Calculated properties

r2SCAN+U gives Al2VO4 [P4122] a shear modulus of 112 GPa and an elastic modulus (E) of 287 GPa. r2SCAN predicts that Ni9Si16 [Fm-3m] has a shear modulus of 36 GPa and an elastic modulus (E) of 100 GPa. r2SCAN+rVV10 gives BiCa3I3 [Pm-3m] a shear modulus of 19 GPa and an elastic modulus (E) of 48 GPa. r2SCAN+D4 predicts that Y2Te3 (diyttrium tritelluride) [C2/m] has a shear modulus of 16 GPa and an elastic modulus (E) of 40 GPa.